compound; symmetry; case; theory; remark; result; lab value
SrZrSb; P4/nmm; -; r2SCAN+rVV10; -; "density 5.72 g/cm³; energy above competing phases 87 meV/atom; cohesive energy 4.45 eV/atom; states at Fermi level 0.33 per eV per atom"; -
(22-1) Rb3BiO surface; Cm; -; r2SCAN+rVV10; may be polar; surface energy 0.3 J/m2; -
Ir2AgP2Cl; P4/nmm; -; r2SCAN; -; "density 8.18 g/cm³; cohesive energy 4.74 eV/atom; states at Fermi level 0.29 per eV per atom"; -
ZnIn2TiO6; R3; -; r2SCAN+rVV10; -; formation energy -2.3 eV/atom; -
Hg3Pb; Cmcm; -; r2SCAN; -; formation energy 0.0 eV/atom; -
Mg4In2N; Cmmm; -; r2SCAN; -; volume 18 Å³/atom; -
(001) Cs2Ni5Al2O6(AsO4)2 surface; P-1; -; r2SCAN+U+rVV10; -; surface energy 0.2 J/m2; -
KLa5Zn2Ge2O6; P-3m1; -; r2SCAN; -; "density 5.88 g/cm³; cohesive energy 5.41 eV/atom; states at Fermi level 0.215 per eV per atom"; -
2H-SiC; P63mc; -; r2SCAN, without spin-orbit coupling, over all directions; -; electron effective mass 0.36 m_e; SiC (α, P63mc): electron mass 0.6 m_e (averaged effective mass)
CaGe2O5; Pbcn; -; r2SCAN; -; "shear modulus 50 GPa; Young's modulus 131 GPa"; -
CuMg23Cd7InO32; Cm; -; r2SCANh; -; volume 13 Å³/atom; -
BaPbSi3O9; P-6c2; V_O×; r2SCAN; -; change of the net moment by a vacancy 0.00 μB; -
Ta2O5; Fm-3m; (110) surface; r2SCAN; may be polar; surface energy 0.7 J/m2; -
SrSO4; I41/amd; (110) surface; r2SCAN; -; surface energy 0.5 J/m2; -
AlAsO4; P21/c; -; r2SCAN+rVV10; -; "electrons' distance to the next band at their edge 2.78 eV; holes' least distance to the next band, among the states near their edge 0.54 eV; hole mass in the lightest direction 1.14 mₑ; hole mass in the heaviest direction 1.96 mₑ; distance from the holes' edge to the other spin's 0.00 eV; holes' distance to the next band at their edge 0.63 eV"; -
BiIn2S4; Imma; V_Bi×; r2SCAN+rVV10; -; change of the net moment by a vacancy 0.00 μB; -